According to r2SCAN meta-GGA, molybdenum at the Σ3 (112)[1-10] symmetric tilt grain boundary in fcc iridium (substituting for Ir 3.7 Å from the boundary plane, one solute atom per 0.72 nm²) (remark: this method missed its lab check) has a segregation energy relative to a substitutional site in bulk Ir (negative = favorable segregation) of 0.16 eV.

At the r2SCAN meta-GGA level, W at the Ir/α-Al2O3 coincidence phase boundary, (111) plane of Ir against the Al-terminated (0001) plane of α-Al2O3 (substituting on the most compressed Ir site, one solute atom per 0.77 nm², matched at 3:1 surface cells, rotated by 30°, Al2O3 strained by -1.1% and -1.1%) (remark: not checked against measurements; an idealized interface, with no sites tried inside the Al2O3; the cell's two interfaces act on each other across the thin layer) shows a segregation energy relative to a substitutional site in bulk Ir (negative = favorable segregation) of -0.40 eV.